DFT results

r2SCAN run on Zr at the Ru(0001)/TiN(111) coincidence interface with N-terminated TiN, optimal segregation site, A = 1.01 nm² per solute, coincidence lattice of 16:13 surface meshes, azimuthal rotation 13.9°, TiN strained by 0.3% and 0.3% (remark: an idealized interface, with no sites tried inside the TiN) finished: shortest Zr-N distance from the solute = 2.18 Å, shortest Zr-Ru distance from the solute = 2.71 Å, Bader charge of the Zr solute = 1.85 e, Voronoi volume of the Zr solute = 13.1 Å³
transition-state theory on rev-vdW-DF2 on r²SCAN+rVV10 geometries run on a-SnO2, one Ne atom (remark: not checked against measurements; a learned potential made the glass; uncertain by an order of magnitude or more; a real film may be far more permeable) finished: log10 of the permeability in mol/(m s Pa) (dilute gas, 25 °C, median over 5 cells) = -64.2, log10 of the permeability in mol/(m s Pa) (dilute gas, 200 °C, median over 5 cells) = -45.6, log10 of the permeability in mol/(m s Pa) (dilute gas, 400 °C, median over 5 cells) = -36.2
PBEsol on HSE06 geometries run on baddeleyite-type hafnium oxide, Hf-site Sr neighboring an O vacancy, charge -1, spin 1/2, on the O site with 3 Hf at a mean 2.08 Å, about C1 symmetry, nucleus: Hf with 6 O at 2.05 to 2.18 Å, with the most spin (remark: hardly checked against measurements for such a metal; the orbital term is left out, and may be large; the isotropic part lacks core polarization) finished: isotropic ¹⁷⁷Hf hyperfine coupling a = 226 MHz, axial ¹⁷⁷Hf hyperfine coupling b (A∥ = a + 2b) = 14.2 MHz
LAK on r²SCAN geometries run on amorphous GaZnO_x (Ga/Zn = 1/5), Zn atom (bonded to 4 O at 1.96 to 2.16 Å), quenched, defect-free, sample ID 6 (remark: such values missed their lab check; a learned potential made the glass) finished: quadrupole coupling C_Q of ⁶⁷Zn = 18.8 MHz
r²SCAN+rVV10 run on clean InP(110) surface, reaction In(CH3)3(g) → In(CH3)2* + CH3* (dissociative adsorption; In(CH3)2 goes to the P atom and CH3 to the In atom) at two bonded surface atoms (bare In and bare P), lateral cell size 1.47 nm² (remark: not checked against measurements) finished: adsorption energy before reaction (negative if bound) = -1.41 eV
PBE0-D3(BJ)//ωB97X-D3(BJ) run on gas-phase ion-pair formation e⁻ + BPhCl2 → BPhCl⁺ + Cl⁻ + e⁻ (remark: not checked against measurements) finished: thermochemical threshold energy at 0 K = 8.03 eV
HSE06 run on MgO (space group Fm-3m), C on O's site, net spin 2 μB at charge 0 and 1 μB at charge -1 finished: transition level above valence band (0/-1) = 3.73 eV, transition level below conduction band (0/-1) = 2.81 eV
DD-r²SCAN run on HZO (space group No. 7), O-site C neighboring Zr-site Y, ordered alloy, ground-state structure in each charge state (remark: not checked against measurements) finished: lowest principal value of the elastic dipole (positive if it expands the crystal) (charge +1, Fermi level at the valence band top) = 8.1 eV, middle principal value of the elastic dipole (positive if it expands the crystal) (charge +1, Fermi level at the valence band top) = 12.2 eV, highest principal value of the elastic dipole (positive if it expands the crystal) (charge +1, Fermi level at the valence band top) = 21.8 eV
rev-vdW-DF2 run on bare Al(111), ordered monolayer of the carboxylic acid C9H18O2 (R-COOH → RCOO* + ½ H2, R = octyl), 3.63 molecules per nm², 1 per cell (remark: not checked against measurements) finished: work function of the uncoated surface = 4.25 eV
HSE06-D3(BJ)//r²SCAN+rVV10 run on H-terminated Si(100)-(2×1) with one H per dimer atom, reaction Si-H* + Ge(OEt)4 → Si-Ge(OEt)3* + EtOH (ligand exchange on a hydrogen-ended surface), lateral cell size 1.18 nm² (remark: not checked against measurements; crowded by its periodic images) finished: activation barrier (from the adsorbed state) = 1.42 eV, transition-state energy (relative to the separated reactants) = 0.72 eV, reverse barrier (from the adsorbed products) = 1.91 eV, overall barrier (largest rise from any state to a later one, desorption included) = 1.42 eV
PBEsol run on perovskite BaTiO3 with 2 Ca for Ba and 2 Zr for Ti in 8 formula units, one quasi-random cell, stress-free, space group Cm, pseudocubic axes a ≤ b ≤ c, single domain at 0 K and fixed strain (remark: the same calculation in r2SCAN+rVV10 missed its lab check; the field probably drives it into or near another form; the cell is polar, so this may be a frozen ferroelectric's response; its symmetry isn't settled) finished: permittivity between fields of ±1 MV/cm (along b) = 143, polarization induced by 1 MV/cm (along b, in the stiffer sense) = 4.87 μC/cm², energy density stored at 1 MV/cm (along b, in the stiffer sense) = 2.32 J/cm³, polarization induced by 1 MV/cm (along b, in the softer sense) = 20.29 μC/cm², energy density stored at 1 MV/cm (along b, in the softer sense) = 11.00 J/cm³
ωB97M-V//ωB97X-D3(BJ) run on entrance complex for the TiF3 + GeH3F abstraction channel of the gas-phase TiF4 + GeH3 reaction, doublet spin state (remark: not checked against measurements) finished: enthalpy at 298 K relative to the separated reactants = -1.4 kJ/mol